Calculated properties

compound & space group & functional & remark & m$_{h}$* (harmonic average over directions) [mₑ] \\
\hline
Sc$_{2}$InAlN$_{4}$ & Pm & r2SCAN meta-GGA & doubtful & 1.067 \\
SnSc$_{4}$Te$_{7}$ & P$\bar{3}$m1 & r2SCAN+rVV10 & - & 0.523 \\
BiSbV$_{2}$O$_{8}$ & P2 & HSE06 hybrid DFT & doubtful & 1.512 \\
Mg$_{2}$Cd$_{2}$Zn$_{2}$Te$_{5}$S & C2 & DFT-LDA & - & 0.236 \\
BaPbW$_{2}$O$_{8}$ & I$\bar{4}$m2 & r2SCAN meta-GGA & doubtful & 1.708 \\
KCdSbI$_{5}$Br & P1 & optB88-vdW & - & 1.371 \\
TlK$_{4}$CuO$_{2}$S & P4/mmm & r2SCAN meta-GGA & doubtful & 4.238 \\
CaSnN2 & I-42d & DFT-LDA & - & 0.853 \\
NaBaP & P$\bar{6}$2m & r2SCAN meta-GGA & - & 0.365 \\
MgHgZnS$_{3}$ & P3m1 & GLLB-SC & - & 0.494 \\
Cs3Rb5Se4 & Pm & SCAN & - & 1.900 \\
Be$_{2}$ZnCdSe$_{4}$ & Pm & PBEsol+U & doubtful & 0.680 \\
Na3VO8 & I-42m & mTASK & doubtful & 5.108 \\
Au$_{2}$BrI & P4$_{2}$cm & MS-B86bl & - & 0.591 \\
Zr$_{2}$PtS$_{4}$Se$_{2}$ & P3m1 & r2SCAN+D3(BJ) & - & 1.418 \\
NaCd$_{2}$ScSe$_{3}$S & Cm & mTASK & - & 1.130 \\